Simulation summary

reaction Cu(P(CH3)3)Cp(g) + 1/2 HCHO(g) → Cu(s) + CpH(g) + P(CH3)3(g) + 1/2 CO(g) by optB88-vdW//rev-vdW-DF2 (remark: this method missed its lab check, putting depositions too far uphill) → E_elec(products) − E_elec(reactants) -0.20 eV, reaction free energy at 200 °C with each gas at 1 bar -0.88 eV, reaction free energy at 300 °C with each gas at 1 bar -1.01 eV, reaction free energy at 400 °C with each gas at 1 bar -1.13 eV
reaction CoCp(CO)2(g) + 5 O2(g) → Co(s) + 5 CO2(g) + 2 CO(g) + 5/2 H2(g) by rev-vdW-DF2 (remark: this method missed its lab check, putting depositions too far uphill) → E_elec(products) − E_elec(reactants) -18.58 eV, reaction free energy at 200 °C with each gas at 1 bar -20.96 eV, reaction free energy at 300 °C with each gas at 1 bar -21.38 eV, reaction free energy at 400 °C with each gas at 1 bar -21.80 eV
heterogeneous reaction MoO2Cl2(gas) + 5 Si2Cl6(gas) + 2 H2(gas) → MoSi2(solid) + 8 SiCl4(gas) + 2 H2O(gas) by rev-vdW-DF2 (remark: this method missed its lab check, putting depositions too far uphill) → E_elec(products) − E_elec(reactants) -2.82 eV, reaction free energy at 200 °C with each gas at 1 bar -3.50 eV, reaction free energy at 300 °C with each gas at 1 bar -3.67 eV, reaction free energy at 400 °C with each gas at 1 bar -3.83 eV
reaction Ru(hfac)2(CO)2(g) + 8 chd(g) → Ru(s) + 9 C6H6(g) + 6 CO(g) + 12 HF(g), chd: 1,3-cyclohexadiene, hfac: hexafluoroacetylacetonate by r²SCAN+rVV10//rev-vdW-DF2 (remark: this method missed its lab check, putting depositions too far uphill) → E_elec(products) − E_elec(reactants) -0.36 eV, reaction free energy at 200 °C with each gas at 1 bar -14.05 eV, reaction free energy at 300 °C with each gas at 1 bar -16.66 eV, reaction free energy at 400 °C with each gas at 1 bar -19.27 eV
heterogeneous reaction Ti(C6H6)2(gas) + 2 SiHCl3(gas) + 20 H2(gas) → TiSi2(solid) + 12 CH4(gas) + 6 HCl(gas) by optB88-vdW//rev-vdW-DF2 (remark: this method missed its lab check, putting depositions too far uphill) → E_elec(products) − E_elec(reactants) -9.21 eV, reaction free energy at 200 °C with each gas at 1 bar -4.48 eV, reaction free energy at 300 °C with each gas at 1 bar -4.07 eV, reaction free energy at 400 °C with each gas at 1 bar -3.59 eV
MoF6(g) + 3/2 Si2H6(g) → Mo(s) + 3 SiF2(g) + 9/2 H2(g) by optB88-vdW//rev-vdW-DF2 (remark: this method missed its lab check, putting depositions too far uphill) → E_elec(products) − E_elec(reactants) -1.90 eV, reaction free energy at 200 °C with each gas at 1 bar -5.38 eV, reaction free energy at 300 °C with each gas at 1 bar -6.04 eV, reaction free energy at 400 °C with each gas at 1 bar -6.70 eV
net reaction WOCl4 (gas) + 2 H2 (gas) ⟶ W (solid) + 1/2 O2 (gas) + 4 HCl (gas) by rev-vdW-DF2 (remark: this method missed its lab check, putting depositions too far uphill) → E_elec(products) − E_elec(reactants) 3.76 eV, reaction free energy at 200 °C with each gas at 1 bar 2.67 eV, reaction free energy at 300 °C with each gas at 1 bar 2.45 eV, reaction free energy at 400 °C with each gas at 1 bar 2.23 eV